SnGe2Si5 [P3m1] / DFT (LDA) / electronic density of states near the Fermi level (within about 0.4 eV) 0.119 states/eV per atom
Sc2C [P-3m1], Lu incorporated on the Sc sublattice, 1 in 18 / DFT-HSE06 / electronic density of states near the Fermi level (within about 0.4 eV) 0.548 states/eV per atom
Pd8Au [I4/mmm], neutral vacancy on the Pd sublattice (next to 2 Au and 10 Pd), 27-atom cell, Au-rich / MACE-MPA-0 (machine-learned potential) / E_f 1.14 eV
CaMg5As4 [P-3m1], (11-20) surface, 4.3 Å film / DFT-PBEsol / ionization potential (IP) 4.53 eV
Nb2Mo2S3Se5 [Cm], nanosheet, 1 layer / r2SCAN+D3(BJ) / computed bandgap 0.17 eV
Sc8Hf2Zr [P-1], (110) surface, 8.6 Å film / DFT (LDA) (remark: doubtful: it includes the strain energy of another functional's geometry) / surface energy σ 1.75 J m⁻²
La3Co2Sn7 [P2/m], neutral Sn-on-Co antisite, 24-atom cell / DFT-PBEsol / electronic density of states near the Fermi level (within about 0.4 eV) 0.492 states/eV per atom
Nb6Mn7 [R-3m], (10-11) surface, 8.2 Å film / DFT-r2SCAN (remark: doubtful) / surface energy σ 1.88 J m⁻²